Relaxed structures from a DFT study of these cases:
- MoCl5 adsorbed on a full inhibitor layer of (dimethylamino)dimethyl(3,3,3-trifluoropropyl)silane (bound by SiMe2(C2H4CF3)(NMe2) + H* → SiC5H10F3* + C2H7N; 1.8 per nm²) on amorphous Al2O3 with 7.2 OH per nm²
- the reaction MoCl5 → MoCl4* + Cl* at a full inhibitor layer of (dimethylamino)dimethyl(3,3,3-trifluoropropyl)silane (bound by SiMe2(C2H4CF3)(NMe2) + H* → SiC5H10F3* + C2H7N; 1.8 per nm²) on amorphous Al2O3 with 7.2 OH per nm²
- the reaction O-H* + MoCl5 → O-MoCl4* + HCl at a full inhibitor layer of (dimethylamino)dimethyl(3,3,3-trifluoropropyl)silane (bound by SiMe2(C2H4CF3)(NMe2) + H* → SiC5H10F3* + C2H7N; 1.8 per nm²) on amorphous Al2O3 with 7.2 OH per nm²
- the reaction O-[C5H10F3Si]* + MoCl5 → O-MoCl4* + [C5H10F3Si]Cl at a full inhibitor layer of (dimethylamino)dimethyl(3,3,3-trifluoropropyl)silane (bound by SiMe2(C2H4CF3)(NMe2) + H* → SiC5H10F3* + C2H7N; 1.8 per nm²) on amorphous Al2O3 with 7.2 OH per nm²
- MoCl5 adsorbed on a full inhibitor layer of (dimethylamino)dimethyl(3,3,3-trifluoropropyl)silane (bound by SiMe2(C2H4CF3)(NMe2) + H* → SiC5H10F3* + C2H7N; 1.8 per nm²), less one molecule per cell, on amorphous Al2O3 with 7.2 OH per nm²
- the reaction O-H* + MoCl5 → O-MoCl4* + HCl at a full inhibitor layer of (dimethylamino)dimethyl(3,3,3-trifluoropropyl)silane (bound by SiMe2(C2H4CF3)(NMe2) + H* → SiC5H10F3* + C2H7N; 1.8 per nm²), less one molecule per cell, on amorphous Al2O3 with 7.2 OH per nm²
- the reaction MoCl5 → MoCl4* + Cl* at a full inhibitor layer of (dimethylamino)dimethyl(3,3,3-trifluoropropyl)silane (bound by SiMe2(C2H4CF3)(NMe2) + H* → SiC5H10F3* + C2H7N; 1.8 per nm²), less one molecule per cell, on amorphous Al2O3 with 7.2 OH per nm²
- the reaction O-[C5H10F3Si]* + MoCl5 → O-MoCl4* + [C5H10F3Si]Cl at a full inhibitor layer of (dimethylamino)dimethyl(3,3,3-trifluoropropyl)silane (bound by SiMe2(C2H4CF3)(NMe2) + H* → SiC5H10F3* + C2H7N; 1.8 per nm²), less one molecule per cell, on amorphous Al2O3 with 7.2 OH per nm²

They can include metastable forms and reference structures, such as a clean host or a free molecule. Learned potentials proposed many of the starting structures, and made any amorphous part.

A slab (Al36C10Cl5F6H32MoO61Si2, net moment 1 μB), relaxed in r2SCAN+rVV10 with the first 52 atoms held:
153
Lattice="10.3634 0 0 -0.0736 10.699 0 0 0 30" pbc="T T F"
H 0.559 4.656 6
H 9.607 0.713 6.199
H 5.632 10.403 6.731
O 0.467 5.129 6.829
O 9.748 10.666 6.761
H 9.216 6.821 7.071
O 5.081 10.394 7.52
H 5.85 3.325 7.611
H 1.074 0.032 7.696
O 8.667 6.339 7.703
O 9.895 2.857 7.856
O 7.309 9.059 7.923
O 7.394 1.112 8.008
O 5.21 2.731 8.013
O 2.407 3.369 8.13
Al 9.449 4.684 8.081
Al 1.776 5.05 8.104
O 2.843 6.349 8.106
Al 8.641 10.293 8.097
O 1.708 0.529 8.281
Al 1.059 2.227 8.485
Al 5.694 1.061 8.626
O 7.882 4.029 8.639
O 9.609 8.793 8.656
Al 8.473 2.212 8.85
Al 5.698 9.097 8.78
Al 8.071 7.672 8.858
O 3.776 9.044 9.201
Al 3.864 3.176 9.336
O 0.419 4.942 9.326
O 9.387 0.712 9.424
Al 3.141 7.388 9.432
O 4.031 1.361 9.509
O 6.329 7.542 9.528
Al 2.936 10.63 9.5
O 5.972 10.427 9.972
Al 6.879 4.149 10.114
O 0.801 2.328 10.245
O 5.134 4.168 10.174
Al 10.305 8.272 10.16
O 1.593 7.613 10.329
O 9.011 7.104 10.36
O 7.605 2.534 10.503
O 2.728 4.054 10.619
Al 0.226 0.58 10.739
O 4.096 6.629 10.674
Al 0.954 4.024 10.781
O 1.936 10.629 10.955
O 7.274 5.504 11.122
Al 5.875 6.843 11.183
O 9.971 9.604 11.252
Al 4.009 4.947 11.604
Al 5.923 10.118 11.644
Al 8.883 5.938 11.709
O 10.033 4.536 11.945
Al 8.044 1.817 12.078
Al 1.978 7.269 12.085
O 9.768 1.324 12.229
O 6.397 8.435 12.186
O 4.408 10.501 12.493
O 6.936 0.544 12.574
O 2.473 5.653 12.557
O 5.227 5.97 12.615
O 4.55 3.546 12.732
O 0.24 7.441 12.662
Al 2.562 10.368 12.694
Al 10.082 9.146 12.904
O 2.726 8.515 13.077
O 7.684 3.114 13.196
O 2.314 1.422 13.282
O 8.583 5.943 13.527
O 0.893 10.214 13.545
Al 0.445 1.204 13.722
Al 3.499 2.587 13.774
Al 6.033 3.3 13.769
Al 9.618 4.339 13.8
Al 7.062 8.455 13.869
O 8.804 8.696 14.009
Al 5.292 0.198 14.057
Al 2.258 5.361 14.301
Al 5.121 6.107 14.319
O 0.285 2.902 14.39
Al 9.958 7.022 14.428
O 5.054 1.885 14.472
O 0.53 5.488 14.457
H 1.242 3.26 14.661
O 2.623 3.735 14.726
O 6.479 7.111 14.808
O 6.577 9.946 14.77
O 6.033 4.674 14.885
O 3.493 6.561 14.88
O 3.806 9.987 14.891
O 9.466 0.885 14.968
Al 2.814 8.31 14.979
Al 7.604 5.598 15.195
O 0.972 7.997 15.19
O 8.651 4.125 15.374
Al 8.01 10.678 15.521
H 3.606 10.305 15.787
Al 9.171 2.497 15.867
O 8.867 6.758 15.88
H 0.874 8.139 16.148
O 7.521 1.576 16.175
H 0.719 5.241 16.608
Cl 2.36 1.365 16.749
O 2.869 8.536 16.744
H 9.212 6.777 16.781
H 6.933 1.687 16.928
H 5.824 7.894 16.86
O 8.407 9.763 17.026
H 2.146 4.381 17.208
F 6.893 5.662 17.305
H 5.743 9.592 17.32
O 9.936 2.544 17.41
H 1.455 0.829 17.495
C 1.22 4.88 17.505
C 5.536 8.575 17.658
H 7.72 3.226 18.017
F 5.413 4.237 18.048
H 1.478 5.735 18.123
Si 3.733 8.454 18.116
Si 0.113 3.711 18.426
C 6.526 4.875 18.423
Cl -0.003 7.982 18.394
H 8.959 5.64 18.547
H 6.156 8.367 18.529
H 3.59 6.004 18.635
H 3.797 0.139 18.731
C 7.633 3.961 18.817
Mo 8.677 9.621 18.756
C 8.961 4.675 19.059
C 3.435 6.942 19.167
C 3.368 9.929 19.225
Cl 7.151 0.54 19.313
H 2.284 10.025 19.33
F 6.209 5.766 19.357
Cl 10.334 0.225 19.635
H 2.424 6.941 19.58
H 1.902 2.449 19.657
H 7.285 3.414 19.695
C 1.081 3.125 19.908
H 4.13 6.959 20.009
H 9.077 4.92 20.117
H 1.538 4.02 20.344
Cl 7.867 8.253 20.381
H 5.086 9.697 20.551
C 4.004 9.841 20.61
H 0.48 2.658 20.688
F 4.321 1.498 20.809
H 3.592 9.014 21.193
C 3.856 0.386 21.425
F 2.544 0.605 21.668
F 4.47 0.32 22.622

A slab (Al36C10Cl4F6H31MoO61Si2, net moment 1 μB), relaxed in r2SCAN+rVV10 with the first 52 atoms held:
151
Lattice="10.3634 0 0 -0.0736 10.699 0 0 0 30" pbc="T T F"
H 0.559 4.656 6
H 9.607 0.713 6.199
H 5.632 10.403 6.731
O 0.467 5.129 6.829
O 9.748 10.666 6.761
H 9.216 6.821 7.071
O 5.081 10.394 7.52
H 5.85 3.325 7.611
H 1.074 0.032 7.696
O 8.667 6.339 7.703
O 9.895 2.857 7.856
O 7.309 9.059 7.923
O 7.394 1.112 8.008
O 5.21 2.731 8.013
O 2.407 3.369 8.13
Al 9.449 4.684 8.081
Al 1.776 5.05 8.104
O 2.843 6.349 8.106
Al 8.641 10.293 8.097
O 1.708 0.529 8.281
Al 1.059 2.227 8.485
Al 5.694 1.061 8.626
O 7.882 4.029 8.639
O 9.609 8.793 8.656
Al 8.473 2.212 8.85
Al 5.698 9.097 8.78
Al 8.071 7.672 8.858
O 3.776 9.044 9.201
Al 3.864 3.176 9.336
O 0.419 4.942 9.326
O 9.387 0.712 9.424
Al 3.141 7.388 9.432
O 4.031 1.361 9.509
O 6.329 7.542 9.528
Al 2.936 10.63 9.5
O 5.972 10.427 9.972
Al 6.879 4.149 10.114
O 0.801 2.328 10.245
O 5.134 4.168 10.174
Al 10.305 8.272 10.16
O 1.593 7.613 10.329
O 9.011 7.104 10.36
O 7.605 2.534 10.503
O 2.728 4.054 10.619
Al 0.226 0.58 10.739
O 4.096 6.629 10.674
Al 0.954 4.024 10.781
O 1.936 10.629 10.955
O 7.274 5.504 11.122
Al 5.875 6.843 11.183
O 9.971 9.604 11.252
Al 4.009 4.947 11.604
Al 5.913 10.116 11.643
Al 8.884 5.938 11.712
O 10.034 4.537 11.944
Al 8.035 1.818 12.08
Al 1.983 7.265 12.085
O 9.759 1.324 12.22
O 6.397 8.44 12.191
O 4.404 10.508 12.495
O 6.912 0.554 12.579
O 2.478 5.649 12.563
O 5.23 5.971 12.614
O 4.54 3.552 12.745
O 0.249 7.434 12.655
Al 2.562 10.374 12.69
Al 10.09 9.138 12.901
O 2.729 8.52 13.074
O 7.682 3.119 13.194
O 2.318 1.418 13.308
O 8.587 5.941 13.529
O 0.892 10.217 13.536
Al 0.434 1.205 13.708
Al 3.505 2.584 13.799
Al 6.035 3.311 13.773
Al 9.618 4.342 13.802
Al 7.073 8.463 13.876
Al 5.328 0.214 14.044
O 8.817 8.675 13.999
Al 2.262 5.354 14.31
Al 5.128 6.115 14.319
O 0.287 2.903 14.375
Al 9.961 7.022 14.426
O 5.069 1.893 14.477
O 0.534 5.488 14.459
H 1.25 3.26 14.654
O 2.611 3.722 14.749
O 6.484 7.118 14.81
O 6.609 9.961 14.777
O 6.036 4.683 14.888
O 3.496 6.561 14.878
O 3.853 9.988 14.897
O 9.467 0.889 14.956
Al 2.82 8.311 14.963
Al 7.609 5.601 15.211
O 0.979 7.999 15.181
O 8.656 4.125 15.376
Al 8.026 10.692 15.558
H 3.747 10.191 15.838
Al 9.204 2.502 15.865
O 8.875 6.761 15.882
H 0.876 8.161 16.136
O 7.554 1.588 16.22
H 0.85 5.299 16.623
O 2.881 8.565 16.722
H 9.212 6.814 16.784
H 5.808 7.967 16.823
H 7.026 1.667 17.022
O 8.447 9.775 17.047
H 2.259 4.401 17.224
F 6.896 5.674 17.291
H 5.799 9.65 17.343
O 10.052 2.557 17.359
C 1.331 4.902 17.517
C 5.545 8.632 17.644
H 7.772 3.247 17.985
F 5.46 4.222 18.071
Si 3.74 8.542 18.099
H 1.586 5.733 18.168
Si 0.194 3.723 18.391
C 6.569 4.878 18.421
H 9.027 5.641 18.423
Cl 0.034 7.997 18.398
H 6.158 8.37 18.505
H 3.775 0.267 18.557
H 3.641 6.121 18.706
C 7.703 3.982 18.785
Mo 8.738 9.654 18.78
C 9.033 4.704 18.983
C 3.361 10.081 19.109
C 3.469 7.071 19.212
H 2.279 10.175 19.218
Cl 7.204 0.597 19.291
F 6.255 5.764 19.358
H 1.915 2.413 19.621
H 2.464 7.059 19.639
H 7.39 3.432 19.675
Cl 10.356 0.209 19.762
C 1.13 3.124 19.882
H 9.156 5.003 20.027
H 4.178 7.126 20.042
H 1.627 3.998 20.319
Cl 7.868 8.282 20.365
H 5.104 9.894 20.407
C 4.025 10.048 20.484
F 4.332 1.712 20.613
H 0.515 2.68 20.663
H 3.622 9.241 21.099
C 3.909 0.612 21.278
F 2.611 0.824 21.59
F 4.589 0.577 22.441

A slab (Al36C10Cl5F6H32MoO61Si2, net moment 1 μB), relaxed in r2SCAN+rVV10 with the first 52 atoms held:
153
Lattice="10.3634 0 0 -0.0736 10.699 0 0 0 30" pbc="T T F"
H 0.559 4.656 6
H 9.607 0.713 6.199
H 5.632 10.403 6.731
O 0.467 5.129 6.829
O 9.748 10.666 6.761
H 9.216 6.821 7.071
O 5.081 10.394 7.52
H 5.85 3.325 7.611
H 1.074 0.032 7.696
O 8.667 6.339 7.703
O 9.895 2.857 7.856
O 7.309 9.059 7.923
O 7.394 1.112 8.008
O 5.21 2.731 8.013
O 2.407 3.369 8.13
Al 9.449 4.684 8.081
Al 1.776 5.05 8.104
O 2.843 6.349 8.106
Al 8.641 10.293 8.097
O 1.708 0.529 8.281
Al 1.059 2.227 8.485
Al 5.694 1.061 8.626
O 7.882 4.029 8.639
O 9.609 8.793 8.656
Al 8.473 2.212 8.85
Al 5.698 9.097 8.78
Al 8.071 7.672 8.858
O 3.776 9.044 9.201
Al 3.864 3.176 9.336
O 0.419 4.942 9.326
O 9.387 0.712 9.424
Al 3.141 7.388 9.432
O 4.031 1.361 9.509
O 6.329 7.542 9.528
Al 2.936 10.63 9.5
O 5.972 10.427 9.972
Al 6.879 4.149 10.114
O 0.801 2.328 10.245
O 5.134 4.168 10.174
Al 10.305 8.272 10.16
O 1.593 7.613 10.329
O 9.011 7.104 10.36
O 7.605 2.534 10.503
O 2.728 4.054 10.619
Al 0.226 0.58 10.739
O 4.096 6.629 10.674
Al 0.954 4.024 10.781
O 1.936 10.629 10.955
O 7.274 5.504 11.122
Al 5.875 6.843 11.183
O 9.971 9.604 11.252
Al 4.009 4.947 11.604
Al 5.891 10.111 11.641
Al 8.886 5.932 11.713
O 10.058 4.545 11.956
Al 8.025 1.819 12.087
Al 1.996 7.261 12.079
O 9.753 1.321 12.227
O 6.384 8.446 12.192
O 4.391 10.517 12.523
O 6.874 0.567 12.57
O 2.49 5.653 12.582
O 5.232 5.974 12.617
O 4.538 3.549 12.75
O 0.283 7.432 12.664
Al 2.551 10.398 12.67
Al 10.104 9.13 12.893
O 2.74 8.541 13.048
O 7.659 3.114 13.19
O 2.324 1.419 13.337
O 8.611 5.935 13.519
O 0.9 10.22 13.525
Al 0.421 1.202 13.73
Al 3.508 2.593 13.82
Al 6.032 3.327 13.779
Al 9.661 4.374 13.825
Al 7.082 8.486 13.88
Al 5.391 0.234 14.022
O 8.831 8.635 13.954
Al 2.275 5.372 14.338
Al 5.149 6.139 14.323
O 0.305 2.916 14.383
Al 9.972 7.043 14.446
O 5.071 1.894 14.498
O 0.555 5.517 14.526
H 1.25 3.264 14.678
O 2.643 3.749 14.774
O 6.493 7.146 14.822
O 6.64 9.986 14.764
O 6.045 4.704 14.893
O 3.512 6.611 14.865
Al 2.837 8.321 14.89
O 9.494 0.889 14.984
O 3.926 9.857 14.982
Al 7.634 5.632 15.201
O 1.034 8.048 15.198
O 8.669 4.147 15.358
Al 8.073 10.643 15.643
Al 9.197 2.52 15.869
O 8.894 6.78 15.909
H 4.046 10.008 15.929
O 7.605 1.582 16.214
H 0.824 8.12 16.158
H 8.603 7.606 16.351
H 2.76 1.091 16.5
O 8.371 9.421 16.817
H 5.55 0.594 16.913
H 6.99 1.813 16.908
H 3.539 2.619 16.923
O 2.979 8.382 16.873
C 2.949 1.789 17.324
F 6.854 5.739 17.297
O 10.016 2.575 17.38
H 9.103 9.489 17.437
H 1.983 2.182 17.639
H 5.116 9.716 17.625
F 6.952 3.608 17.705
Cl 2.634 5.487 17.729
C 5.359 0.07 17.853
H 9.38 5.319 18.082
Cl 0.364 7.958 18.186
C 6.736 4.797 18.317
H 6.271 0.087 18.453
Mo 2.743 7.642 18.458
Si 3.912 0.926 18.642
F 5.46 4.795 18.678
Si 9.749 3.017 18.924
C 9.151 4.813 19.027
Cl 4.971 7.657 19.115
H 7.534 1.873 19.32
C 7.696 5.076 19.423
Cl 2.56 10.149 19.486
H 8.91 0.805 19.613
H 1.725 3.583 19.572
C 8.541 1.828 19.736
H 5.076 2.739 19.741
H 7.522 6.118 19.706
H 9.784 5.313 19.767
H 1.314 1.907 20.015
C 0.937 2.929 19.952
C 4.419 1.948 20.114
H 7.378 4.458 20.267
H 3.541 2.452 20.524
Cl 2.152 7.175 20.673
H 6.052 0.691 20.844
H 8.461 2.019 20.81
H 0.707 3.254 20.971
C 5.129 1.152 21.206
H 4.497 0.354 21.602
F 6.301 3.057 21.998
C 5.508 2.023 22.374
F 4.432 2.562 22.974
F 6.186 1.333 23.307

A slab (Al36C5Cl4F3H22MoO61Si, net moment 1 μB), relaxed in r2SCAN+rVV10 with the first 52 atoms held:
133
Lattice="10.3634 0 0 -0.0736 10.699 0 0 0 30" pbc="T T F"
H 0.559 4.656 6
H 9.607 0.713 6.199
H 5.632 10.403 6.731
O 0.467 5.129 6.829
O 9.748 10.666 6.761
H 9.216 6.821 7.071
O 5.081 10.394 7.52
H 5.85 3.325 7.611
H 1.074 0.032 7.696
O 8.667 6.339 7.703
O 9.895 2.857 7.856
O 7.309 9.059 7.923
O 7.394 1.112 8.008
O 5.21 2.731 8.013
O 2.407 3.369 8.13
Al 9.449 4.684 8.081
Al 1.776 5.05 8.104
O 2.843 6.349 8.106
Al 8.641 10.293 8.097
O 1.708 0.529 8.281
Al 1.059 2.227 8.485
Al 5.694 1.061 8.626
O 7.882 4.029 8.639
O 9.609 8.793 8.656
Al 8.473 2.212 8.85
Al 5.698 9.097 8.78
Al 8.071 7.672 8.858
O 3.776 9.044 9.201
Al 3.864 3.176 9.336
O 0.419 4.942 9.326
O 9.387 0.712 9.424
Al 3.141 7.388 9.432
O 4.031 1.361 9.509
O 6.329 7.542 9.528
Al 2.936 10.63 9.5
O 5.972 10.427 9.972
Al 6.879 4.149 10.114
O 0.801 2.328 10.245
O 5.134 4.168 10.174
Al 10.305 8.272 10.16
O 1.593 7.613 10.329
O 9.011 7.104 10.36
O 7.605 2.534 10.503
O 2.728 4.054 10.619
Al 0.226 0.58 10.739
O 4.096 6.629 10.674
Al 0.954 4.024 10.781
O 1.936 10.629 10.955
O 7.274 5.504 11.122
Al 5.875 6.843 11.183
O 9.971 9.604 11.252
Al 4.009 4.947 11.604
Al 5.891 10.11 11.638
Al 8.882 5.929 11.711
O 10.061 4.556 11.955
Al 8.023 1.817 12.091
Al 2.005 7.265 12.071
O 9.749 1.312 12.23
O 6.386 8.446 12.194
O 4.394 10.533 12.506
O 6.88 0.556 12.574
O 2.49 5.655 12.574
O 5.235 5.979 12.617
O 0.308 7.453 12.685
Al 2.556 10.422 12.675
O 4.528 3.563 12.763
Al 10.108 9.147 12.894
O 2.754 8.549 13.03
O 7.649 3.113 13.188
O 2.326 1.429 13.339
O 8.627 5.945 13.522
O 0.896 10.231 13.546
Al 0.404 1.215 13.748
Al 3.511 2.593 13.845
Al 6.027 3.337 13.783
Al 9.675 4.382 13.829
Al 7.092 8.495 13.878
Al 5.406 0.242 14.012
O 8.841 8.636 13.951
O 0.317 2.935 14.334
Al 2.288 5.358 14.322
Al 5.164 6.134 14.323
Al 9.993 7.057 14.44
O 5.083 1.898 14.491
O 0.571 5.528 14.539
H 1.242 3.263 14.667
O 2.661 3.754 14.806
O 6.506 7.151 14.825
Al 2.888 8.32 14.841
O 6.648 9.985 14.775
O 6.061 4.713 14.9
O 3.522 6.597 14.861
O 3.945 9.868 14.945
O 9.431 0.944 14.992
Al 7.648 5.654 15.205
O 1.085 8.052 15.231
O 8.658 4.159 15.351
Al 8.055 10.645 15.681
Al 9.091 2.531 15.911
O 8.928 6.811 15.912
H 4.096 10.118 15.875
H 0.876 8.158 16.173
O 7.545 1.545 16.312
H 8.644 7.658 16.331
O 3.134 8.335 16.832
O 8.486 9.389 16.785
H 6.844 1.74 16.937
F 6.958 5.716 17.341
Cl 1.69 0.466 17.438
O 9.974 2.67 17.356
H 1.896 4.857 17.522
H 9.148 9.534 17.468
H 9.512 5.743 17.874
F 7.085 3.631 17.978
Cl 4.74 10.682 17.959
H 2.513 3.318 18.116
Mo 2.784 9.346 18.167
C 1.847 4.15 18.357
C 6.974 4.879 18.465
Si 0.086 3.578 18.612
Cl 0.694 8.386 18.676
C 9.482 5.193 18.819
F 5.758 4.995 18.994
H 2.239 4.659 19.241
C 8.071 5.252 19.409
H 10.121 5.774 19.495
H 7.823 6.262 19.75
H 0.555 1.691 20.143
C 10.277 2.574 20.178
Cl 3.522 8.704 20.223
H 9.251 2.221 20.309
H 7.955 4.588 20.271
H 0.188 3.15 21.066

A molecule (C5ClF3H10Si), relaxed in r2SCAN+rVV10:
20
C5ClF3H10Si
Si -0.148 -0.141 -1.249
C 1.604 0.339 -1.643
H 1.773 1.395 -1.419
H 1.817 0.181 -2.701
H 2.321 -0.25 -1.069
C -1.374 0.753 -2.317
H -2.393 0.431 -2.1
H -1.315 1.831 -2.149
H -1.179 0.566 -3.374
F 0.116 0.898 3.305
C 0.02 -0.404 2.964
F 0.838 -1.087 3.789
F -1.24 -0.79 3.25
C 0.371 -0.638 1.519
C -0.541 0.123 0.561
H 1.416 -0.343 1.402
H 0.313 -1.715 1.348
H -1.582 -0.167 0.732
H -0.481 1.198 0.764
Cl -0.334 -2.179 -1.613

A slab (Al36C5Cl5F3H23MoO61Si, net moment 1 μB), relaxed in r2SCAN+rVV10 with the first 52 atoms held:
135
Lattice="10.3634 0 0 -0.0736 10.699 0 0 0 30" pbc="T T F"
H 0.559 4.656 6
H 9.607 0.713 6.199
H 5.632 10.403 6.731
O 0.467 5.129 6.829
O 9.748 10.666 6.761
H 9.216 6.821 7.071
O 5.081 10.394 7.52
H 5.85 3.325 7.611
H 1.074 0.032 7.696
O 8.667 6.339 7.703
O 9.895 2.857 7.856
O 7.309 9.059 7.923
O 7.394 1.112 8.008
O 5.21 2.731 8.013
O 2.407 3.369 8.13
Al 9.449 4.684 8.081
Al 1.776 5.05 8.104
O 2.843 6.349 8.106
Al 8.641 10.293 8.097
O 1.708 0.529 8.281
Al 1.059 2.227 8.485
Al 5.694 1.061 8.626
O 7.882 4.029 8.639
O 9.609 8.793 8.656
Al 8.473 2.212 8.85
Al 5.698 9.097 8.78
Al 8.071 7.672 8.858
O 3.776 9.044 9.201
Al 3.864 3.176 9.336
O 0.419 4.942 9.326
O 9.387 0.712 9.424
Al 3.141 7.388 9.432
O 4.031 1.361 9.509
O 6.329 7.542 9.528
Al 2.936 10.63 9.5
O 5.972 10.427 9.972
Al 6.879 4.149 10.114
O 0.801 2.328 10.245
O 5.134 4.168 10.174
Al 10.305 8.272 10.16
O 1.593 7.613 10.329
O 9.011 7.104 10.36
O 7.605 2.534 10.503
O 2.728 4.054 10.619
Al 0.226 0.58 10.739
O 4.096 6.629 10.674
Al 0.954 4.024 10.781
O 1.936 10.629 10.955
O 7.274 5.504 11.122
Al 5.875 6.843 11.183
O 9.971 9.604 11.252
Al 4.009 4.947 11.604
Al 5.89 10.118 11.642
Al 8.884 5.933 11.711
O 10.052 4.549 11.951
Al 8.027 1.817 12.09
Al 1.999 7.264 12.075
O 9.752 1.315 12.226
O 6.378 8.451 12.197
O 4.392 10.531 12.514
O 6.882 0.563 12.574
O 2.488 5.653 12.573
O 5.233 5.973 12.614
O 0.291 7.436 12.671
Al 2.555 10.408 12.677
O 4.531 3.557 12.762
Al 10.101 9.133 12.893
O 2.748 8.539 13.047
O 7.668 3.119 13.195
O 2.319 1.422 13.335
O 8.608 5.933 13.522
O 0.893 10.219 13.535
Al 0.41 1.2 13.736
Al 3.509 2.584 13.836
Al 6.032 3.332 13.779
Al 9.64 4.366 13.817
Al 7.081 8.5 13.881
O 8.83 8.622 13.947
Al 5.384 0.23 14.035
Al 2.269 5.349 14.316
Al 5.153 6.131 14.317
O 0.289 2.919 14.35
Al 9.975 7.043 14.439
O 5.086 1.899 14.498
O 0.549 5.51 14.521
H 1.226 3.257 14.666
O 2.633 3.736 14.784
O 6.491 7.152 14.818
O 6.651 9.995 14.786
O 6.054 4.708 14.899
O 3.51 6.577 14.872
Al 2.862 8.332 14.879
O 3.938 9.886 14.948
O 9.434 0.917 14.974
Al 7.635 5.652 15.202
O 1.043 8.04 15.206
O 8.649 4.152 15.374
Al 8.065 10.641 15.691
Al 9.178 2.522 15.871
O 8.911 6.794 15.917
H 4.038 10.111 15.891
H 0.844 8.213 16.14
H 8.632 7.641 16.338
O 7.618 1.555 16.372
O 3.107 8.285 16.784
O 8.495 9.375 16.784
H 6.87 1.751 16.938
Cl 1.738 0.127 17.047
H 1.405 5.425 17.04
H 3.454 7.416 17.028
O 10.148 2.657 17.273
F 6.788 5.864 17.328
H 2.545 4.129 17.469
H 9.146 9.513 17.477
C 1.727 4.751 17.841
H 9.25 5.643 17.886
H 7.722 3.52 18.022
Cl 4.802 10.486 18.027
Si 0.27 3.723 18.4
Mo 2.758 9.377 18.5
F 5.51 4.664 18.612
C 6.716 5.251 18.588
C 9.22 4.938 18.721
H 2.099 5.364 18.666
Cl 0.708 8.242 18.708
C 7.843 4.287 18.791
Cl 3.834 7.562 19.443
F 6.707 6.256 19.459
H 9.413 5.518 19.627
H 1.589 2.179 19.769
H 7.663 3.801 19.753
C 0.712 2.803 19.956
H 10.269 2.144 20.287
Cl 2.521 10.507 20.414
H 0.957 3.485 20.774

A slab (Al36C5Cl5F3H23MoO61Si, net moment 1 μB), relaxed in r2SCAN+rVV10 with the first 52 atoms held:
135
Lattice="10.3634 0 0 -0.0736 10.699 0 0 0 30" pbc="T T F"
H 0.559 4.656 6
H 9.607 0.713 6.199
H 5.632 10.403 6.731
O 0.467 5.129 6.829
O 9.748 10.666 6.761
H 9.216 6.821 7.071
O 5.081 10.394 7.52
H 5.85 3.325 7.611
H 1.074 0.032 7.696
O 8.667 6.339 7.703
O 9.895 2.857 7.856
O 7.309 9.059 7.923
O 7.394 1.112 8.008
O 5.21 2.731 8.013
O 2.407 3.369 8.13
Al 9.449 4.684 8.081
Al 1.776 5.05 8.104
O 2.843 6.349 8.106
Al 8.641 10.293 8.097
O 1.708 0.529 8.281
Al 1.059 2.227 8.485
Al 5.694 1.061 8.626
O 7.882 4.029 8.639
O 9.609 8.793 8.656
Al 8.473 2.212 8.85
Al 5.698 9.097 8.78
Al 8.071 7.672 8.858
O 3.776 9.044 9.201
Al 3.864 3.176 9.336
O 0.419 4.942 9.326
O 9.387 0.712 9.424
Al 3.141 7.388 9.432
O 4.031 1.361 9.509
O 6.329 7.542 9.528
Al 2.936 10.63 9.5
O 5.972 10.427 9.972
Al 6.879 4.149 10.114
O 0.801 2.328 10.245
O 5.134 4.168 10.174
Al 10.305 8.272 10.16
O 1.593 7.613 10.329
O 9.011 7.104 10.36
O 7.605 2.534 10.503
O 2.728 4.054 10.619
Al 0.226 0.58 10.739
O 4.096 6.629 10.674
Al 0.954 4.024 10.781
O 1.936 10.629 10.955
O 7.274 5.504 11.122
Al 5.875 6.843 11.183
O 9.971 9.604 11.252
Al 4.009 4.947 11.604
Al 5.891 10.118 11.642
Al 8.884 5.933 11.712
O 10.054 4.55 11.952
Al 8.027 1.817 12.09
Al 1.999 7.265 12.076
O 9.752 1.315 12.225
O 6.377 8.45 12.197
O 4.393 10.532 12.512
O 6.884 0.562 12.574
O 2.488 5.654 12.574
O 5.233 5.973 12.614
O 0.292 7.437 12.673
Al 2.555 10.41 12.677
O 4.531 3.557 12.762
Al 10.101 9.134 12.893
O 2.749 8.541 13.046
O 7.667 3.119 13.194
O 2.319 1.423 13.334
O 8.609 5.933 13.524
O 0.894 10.22 13.536
Al 0.408 1.2 13.736
Al 3.509 2.585 13.836
Al 6.032 3.332 13.778
Al 9.642 4.367 13.819
Al 7.082 8.5 13.881
O 8.831 8.622 13.948
Al 5.382 0.23 14.036
O 0.289 2.919 14.35
Al 2.27 5.35 14.316
Al 5.154 6.131 14.317
Al 9.976 7.043 14.441
O 5.086 1.9 14.498
O 0.551 5.51 14.525
H 1.227 3.256 14.667
O 2.633 3.737 14.785
O 6.491 7.151 14.819
O 6.649 9.994 14.785
O 6.055 4.708 14.898
O 3.512 6.579 14.872
Al 2.864 8.335 14.877
O 3.933 9.894 14.944
O 9.43 0.916 14.969
Al 7.635 5.651 15.206
O 1.047 8.037 15.21
O 8.65 4.151 15.376
Al 8.063 10.639 15.691
Al 9.174 2.518 15.869
O 8.912 6.795 15.918
H 4.038 10.118 15.888
H 0.851 8.194 16.147
H 8.634 7.642 16.34
O 7.614 1.554 16.37
O 3.119 8.297 16.779
O 8.496 9.374 16.785
H 6.865 1.749 16.935
H 3.491 7.439 17.024
Cl 1.707 0.111 17.06
H 1.528 5.338 17.126
O 10.149 2.633 17.268
F 6.795 5.848 17.318
H 9.143 9.514 17.482
H 2.588 3.981 17.558
H 9.295 5.612 17.842
C 1.791 4.634 17.923
Cl 4.786 10.541 18
H 7.727 3.521 18.051
Si 0.271 3.671 18.42
Mo 2.769 9.384 18.498
C 6.756 5.279 18.601
F 5.544 4.713 18.683
C 9.258 4.933 18.699
Cl 0.739 8.22 18.732
C 7.874 4.303 18.8
H 2.172 5.216 18.766
F 6.794 6.311 19.437
Cl 3.885 7.581 19.421
H 9.466 5.536 19.587
H 1.389 2.002 19.831
H 7.703 3.84 19.775
C 0.581 2.72 19.99
H 10.062 2.152 20.295
Cl 2.556 10.5 20.425
H 0.869 3.375 20.814
